Simulation summary

Formula, Symmetry, Case, Method, Remark, Result
barium ruthenium rhodium phosphide BaRuRhP2, "I-4m2, #119", -, DFT-PBEsol, -, DOS near EF (about ±0.4 eV) 0.401 states/eV per atom
tetragonal VIr, -, "Pt incorporated on the vanadium sublattice (Pt_V), 1 of 16 replaced", DFT-r2SCAN, -, DOS near EF (about ±0.4 eV) 0.918 states/eV per atom; near-EF spin polarization 0.45 %; total magnetization of the cell 3.108 Bohr magnetons; largest single-site spin moment (m_max) 1.106 Bohr magnetons
Mg-La-Al compound MgLa3Al2, "P-3m1, #164", "Sr incorporated on the La sublattice (Sr_La) (next to 4 Al and 4 Mg), 1 of 18 replaced", OFR2, -, DOS near EF (about ±0.4 eV) 0.763 states/eV per atom
indium iron fluoride InFeF3, "Pm-3m, #221", -, DFT-r2SCAN, doubtful: this method may have relaxed the cell to another structure than the given one, DOS near EF (about ±0.4 eV) 0.171 states/eV per atom